{"compound": "zinc-blende CdTe", "space_group": "F-43m", "system": "Pb on Cd's site, charge 0, atom: Cd with 4 Te at 2.83 to 2.84 Å, 4.7 Å from the defect", "method": "PBEsol ΔSCF on r²SCAN geometries", "remark": "such values missed their lab check, which had only other elements", "change in cadmium 3d binding energy from its perfect-crystal value [eV]": 0.00}